We ran PBEsol on BiLaO6Sc2 (No. 9) and found that its mean high-frequency relative permittivity is 5.541 and its n∞ (orientational average) is 2.354.
When Al2In2P3Sb (No. 160) is calculated with GW (G0W0 from r2SCAN), the theoretical smallest direct gap is 1.340 eV.
When Rb4SeTe (No. 166) (under biaxial strain of -1.2% in the (11-20) plane) is calculated with DD-RSH-CAM, the theoretical band gap is 3.77 eV.
We ran PET-MAD-S 1.6+D3(BJ) (machine-learned potential) on BrSe2 (No. 12) (fixed Se2Cl cell) (remark: without LO-TO splitting) and found that its highest-frequency Γ mode without LO–TO splitting is 251 cm^-1.
When AlO4W (No. 65) (under biaxial strain of -1% in the (001) plane) is calculated with r2SCAN+SOC, the mean density of states in a window of roughly ±0.2 eV centred on EF is 0.161 states/eV per atom.
We ran PBEsol on BaPdSiSr (No. 160) and found that its theoretical band gap is 0.00 eV.
When HfS5SeTa2 (No. 156) is calculated with r2SCAN+D3(BJ), the ρ is 6.934 g/cm³, the average distance from each atom to its closest neighbor is 2.503 Å, the a-axis length is 3.472 Å, the c lattice constant is 17.88 Å and the average distance from the Ta site to its 6 nearest neighbors is 2.511 Å.
When Ge3PbSi3Sn (No. 6) (under biaxial strain of -1.6% in the (001) plane) is calculated with SevenNet-0 (machine-learned potential), the lowest optical phonon frequency at Γ (imaginary shown as negative) is 40.20 cm^-1.
When AlGa2MoSc2 (No. 12) is calculated with r2SCAN-L, the E_f is -0.47 eV atom⁻¹.
We ran PBEsol on Cd2HgS2Te (No. 44) and found that its bulk elastic modulus is 53 GPa.
We ran mBEEF on MgPbSnTe3 (No. 44) and found that its theoretical smallest direct gap is 0.875 eV.
We ran rev-vdW-DF2 on Pt3V5 (No. 115) and found that its mean density of states in a window of roughly ±0.2 eV centred on EF is 1.445 states/eV per atom.
We ran HSE06 on lanthanum(III) selenide (La2Se3) (No. 167) and found that its cell volume per atom is 33.5 A^3/atom.
When PtSi2 (No. 225) (fixed NiSi2 cell) is calculated with HISS, the theoretical band gap is 0.00 eV.
When CsNaS (No. 187) is calculated with vdW-DF3-opt1, the lowest optical phonon frequency at Γ (imaginary shown as negative) is 78.63 cm^-1.
When AlC2Zr (No. 123) is calculated with r2SCAN-L, the cell volume per atom is 11.7 A^3/atom.
When Cr2PSiY (No. 107) is calculated with PBEsol+DMFT (remark: not the ground state), the largest paramagnetic-state d-shell local moment at long times is 1.671 μ_B and the maximum short-time (τ = 0) d-shell moment is 2.549 μ_B.
We ran PBEsol on Ba3O6Se (No. 148) and found that its electron effective mass is 0.61 m_0.
We ran PET-OMat-S (machine-learned potential) on FeMn2Ti3 (No. 123) (under biaxial strain of -1.5% in the (001) plane) and found that its cell volume per atom is 12.9 A^3/atom.
When VHfS3Se (P3m1) is calculated with r2SCAN+rVV10, the cell volume per atom is 20.9 A^3/atom.
We ran EAM (force field) on B2 NiAl (Pm-3m) (-1% uniaxial strain along [110]) (remark: without LO-TO splitting) and found that its highest-frequency Γ mode without LO–TO splitting is 328 cm^-1.
We ran PBEsol on B4MoTa2Zr (No. 25) and found that its mean density of states in a window of roughly ±0.2 eV centred on EF is 0.211 states/eV per atom, its G_VRH is 203.7 GPa, its E_Hill is 488.7 GPa, its Poisson's ratio (Hill) is 0.200, its aggregate compressional wave velocity VP is 7.070 km s⁻¹ and its vt (polycrystal) is 4.331 km s⁻¹.
When Cd2MgTe4Zn (No. 160) is calculated with r2SCAN+SOC, the hole effective mass mh* harmonically averaged over directions is 0.222 m_0.
We ran PBEsol on Ba2Y2Li3Ag (I4mm) and found that its bulk elastic modulus is 23 GPa.
We ran HSE06 on CuGa2Pt2 (No. 164) and found that its theoretical band gap is 0.00 eV.
When Al2CS (No. 122) is calculated with r2SCAN, the E_f is -0.76 eV atom⁻¹.
When Ag2BeGeSeTe3 (No. 1) (under biaxial strain of +3% in the (001) plane) is calculated with PBEsol (remark: without LO-TO splitting), the highest-frequency Γ mode without LO–TO splitting is 466 cm^-1.
When Ga3InP4 (No. 156) (under biaxial strain of -2.4% in the (10-10) plane) is calculated with r2SCAN, the cell volume per atom is 20.9 A^3/atom.
When MoNbW8 (No. 2) ((001) plane strained biaxially by -4.5%, remaining dimensions unchanged) is calculated with HSE12s+SOC, the strain energy is 163.0 meV atom⁻¹ and the average in-plane normal stress (+ tensile, − compressive) is -40.37 GPa.
We ran rMS-RPBEl on cobalt carbodiimide (CoCN2) (No. 194) (under biaxial strain of -2% in the (0001) plane) and found that its cell volume per atom is 8.8 A^3/atom.
We ran PBEsol on CaNSbY2 (No. 123) and found that its lowest optical phonon frequency at Γ (imaginary shown as negative) is 105.7 cm^-1.
When AlBa2BiO6 (No. 225) is calculated with SCAN, the electron effective mass is 0.13 m_0.